PBE0-D3(BJ)//ωB97X-D3(BJ) run on gaseous GaCl2(AsH3), name: (arsine)dichlorogallium (remark: not checked against measurements) finished: vertical ionization potential = 8.01 eV, adiabatic ionization energy (AIE) = 6.77 eV, EA_v = 1.75 eV, adiabatic electron affinity (AEA) = 2.74 eV, first VDE of the corresponding monoanion = 3.57 eV
B2GP-PLYP-D3(BJ)//ωB97X-D3(BJ) run on gaseous ReCl2, name: rhenium dichloride (remark: not checked against measurements) finished: vertical ionization potential = 9.36 eV, adiabatic ionization energy (AIE) = 8.80 eV, EA_v = 2.29 eV, adiabatic electron affinity (AEA) = 2.30 eV, first VDE of the corresponding monoanion = 2.34 eV
ωB97M-V/C-PCM//B3LYP-D4 with no outer waters and a literature proton hydration energy run on reaction [B(HO2)(OH)3]⁻(aq) ⇌ [B(O2)(OH)3]²⁻(aq) + H⁺(aq), ligand, in any protonation state: peroxide (remark: the same calculation in ωB97M-V/SMD missed its lab check) finished: ionisation constant pKa at 25 °C = 29.8
GGA-PBEsol run on bixbyite diindium trioxide, (v_In–Zn_In) defect complex, ground-state configuration along the migration path (remark: the pair may not be bound; a rival form or path lies close; not checked against measurements) finished: relaxation volume for q = -4, EF at the VBM = 6.6 Å3, defect relaxation volume in charge state -4 at EF = E_CBM = -14.6 Å3
ωB97M-V//ωB97X-D3(BJ) run on gaseous GaMe(AsH3), name: (arsine)(methyl)gallium (remark: not checked against measurements; more diffuse functions might bind the anion more; the ion is at best metastable) finished: adiabatic electron affinity (AEA) = -0.09 eV, first VDE of the corresponding monoanion = 0.10 eV
GGA-PBEsol run on clean Si(001)-2×1, band of the scissor of SiH2 bonded to C and Ge (one mode per cell) at the reacting site after the step SiH3CH3(g) → SiH2CH3* + H* (at the two atoms of one dimer (bare Si and bare Ge)), 2.4 nm² cell (remark: not checked against measurements; the product may have lower forms) finished: infrared intensity I⊥ (per cell, field perpendicular to the surface plane) = 1.5 km/mol
r²SCAN run on boron nitride (BN) (F-43m, no. 216), Co_B defect, most stable configuration of each charge state (remark: the spin is unsure; not checked against measurements) finished: relaxation volume in charge state 0 = 8.5 Å3, min. slope of formation energy vs. (001) biaxial tensile strain across orientational variants of the defect, charge 0 = -412 meV/%, (dE_f/dε_∥)_max over orientations, (001) biaxial strain, tension positive, q = 0 = -281 meV/%, strain derivative of the defect formation energy for uniaxial stress along [110] (tensile strain positive), charge state 0, minimum over defect orientations = -207 meV/%, rate of change of the formation energy with uniaxial-stress tensile strain along [110], q = 0, highest value over orientations = -141 meV/%
HISS + transition-state theory with r2SCAN prefactors run on oxygen vacancy in amorphous In–Ga–Zn–O (In:Ga:Zn = 1:4:1), structure 5, 174 atoms per cell (remark: a learned potential made the glass; not checked against measurements; the highest saddle's energy is only estimated) finished: log10 diffusion coefficient (cm²/s) of the defect with charge +2 at T = 100 °C = -26.2, log10 diffusion coefficient (cm²/s) of the defect with charge +2 at T = 200 °C = -20.8, log10 diffusion coefficient (cm²/s) of the defect with charge +2 at T = 300 °C = -17.3, log10 diffusion coefficient (cm²/s) of the defect with charge +2 at T = 400 °C = -14.8
r2SCAN with HSE06 band edges run on tetragonal lead(II) titanate, C_i defect, growth conditions chosen to minimise the dopant's formation energy, C chemical potential 0 eV referenced to the element (remark: a lower state may be missing; not checked against measurements) finished: midgap formation energy = 2.72 eV
rev-vdW-DF2 run on delta-vanadium(III) nitride (remark: not checked against measurements; has imaginary modes) finished: formation energy per atom = -1.15 eV per atom; vs observed: formation enthalpy -217 kJ/mol, or -1.12 eV/atom (cubic)
r2SCAN+rVV10 run on polar orthorhombic (Pca21) ZrO2 with La on 6.25% of the cation sites, compensating vacancies on 1.56% of the O sites and uncompensated vacancies on 3.12% of the O sites, stress-free, one quasi-random Zr30La2O61 cell finished: volume/cation = 34.39 Å3, mean anion polar displacement (fluorite reference) = 0.281 angstrom
HSE run on 4H-SiC (P63mc), vacancy of C next to a vacancy of Si, on the hexagonal site of C and the quasi-cubic site of Si, net spin 0 μB at charge -2 and 1 μB at charge -3 finished: ΔQ (-2/-3) = 1.62 amu^½ Å, largest atomic displacement between the -2 and -3 charge states = 0.18 angstrom